DFT results

DD-PBE0 on HSE06 geometries predicts that Ir on Si's site in alpha-quartz SiO2 (space group P3221) (charge +2, spin 1/2, about C2 symmetry, nucleus: Ir with 4 O at 1.77 to 1.80 Å, part of the defect and with the most spin) (remark: transition-metal guests' couplings missed their lab check; much of the isotropic part may be the PAW potential's error; the PAW potential made test molecules' isotropic parts too large; the orbital term is left out, and may be large; the isotropic part lacks core polarization) has an isotropic ¹⁹³Ir hyperfine coupling a of -124 MHz.
PBEsol on HSE06 geometries gives substitutional Ir on the Ga site (IrGa) in InGaZnO4 (IGZO) (space group P2/m) (Ga and Zn ordered in rows, charge +3, spin 1/2, about Cs symmetry, nucleus: Ir with 5 O at 1.79 to 2.04 Å, part of the defect and with the most spin) (remark: transition-metal guests' couplings missed their lab check; much of the isotropic part may be the PAW potential's error; the PAW potential made test molecules' isotropic parts too large; the orbital term is left out, and may be large; the isotropic part lacks core polarization) an isotropic ¹⁹³Ir hyperfine coupling a of -42.2 MHz.